Calculated properties

Ba5Ta2O10 (Cmc2_1)
functional: r2SCAN shifted to the HSE06 gap
direct optical absorption onset E_onset at 1 μm⁻¹: 4.61 eV
theoretical E_onset − Eg: 0.21 eV
direct optical absorption onset E_onset at 10 μm⁻¹: 5.16 eV
optical absorption coefficient for vertical transitions at a wavelength of 589 nm: 0.00 per μm
η_max of an ideal 0.5 μm thick solar cell (direct transitions only): 0.0 %

Zn2InPN4 (Pmn2_1)
functional: r2SCAN shifted to the HSE06 gap
direct optical absorption onset E_onset at 1 μm⁻¹: 3.32 eV
theoretical E_onset − Eg: 0.50 eV
direct optical absorption onset E_onset at 10 μm⁻¹: 4.63 eV
optical absorption coefficient for vertical transitions at a wavelength of 589 nm: 0.00 per μm
η_max of an ideal 0.5 μm thick solar cell (direct transitions only): 2.0 %